Crystal; Case; Theory; Remark; Result
(001)-oriented monoclinic HfO2 with an aminated surface of 3.8 NH2 bridges and 3.8 OH bridges per nm²; reaction HfCl4 → HfCl3* + Cl*, 1.06 nm² supercell, gas pressure 10 Pa; transition-state theory on optB88-vdW//r2SCAN+rVV10; "r2SCAN+rVV10 missed its lab check on sticking probabilities; a lower path may exist; the slab has a lower form; with estimated vibrations"; log k (base 10, k in s⁻¹) for the surface reaction from the adsorbed state at 250 °C -2.6
clean (100) surface of TiN; "bis(1-dimethylamino-2-propoxo)copper adsorbed on a full inhibitor layer of aniline (bound by aniline → C6H6N* + ½ H2; 4.5 per nm²), 1.78 nm² supercell, gas pressure 10 Pa"; transition-state theory on optB88-vdW//r2SCAN+rVV10; "not checked against measurements; its electronic state is in doubt; with estimated vibrations"; log10(equilibrium coverage) of the molecularly adsorbed species at 250 °C, as a fraction of sites and with reactions neglected -6.8
a-SiO2 (4.1 OH/nm²); reaction O-H* + Cu(dmap)2 → O-Cu(dmap)* + Hdmap (Cu(dmap)2 = bis(1-dimethylamino-2-propoxo)copper), 1.45 nm² supercell, gas pressure 10 Pa; transition-state theory on optB88-vdW//r2SCAN+rVV10; "not checked against measurements; one patch of a glass that a learned potential made; the slab has a lower form"; "Ea for desorption of the gaseous product (Arrhenius, 250 °C) 0.96 eV; log10 of the desorption rate constant of the gaseous product in s⁻¹ at 250 °C 9.8"
bare Ru(0001); "tricarbonyl(trimethylenemethane)ruthenium adsorbed on a full inhibitor layer of (dimethylamino)dimethyl(octyl)silane (bound by SiMe2(nOct)(NMe2) → SiC12H28N* + ½ H2; 1.9 per nm²), less one molecule per cell,, 1.57 nm² cell"; rev-vdW-DF2//r2SCAN+rVV10; "not checked against measurements; it binds more strongly between the inhibitors; the reference layer relaxed to a lower form"; molecular E_ads, negative for exothermic adsorption -0.35 eV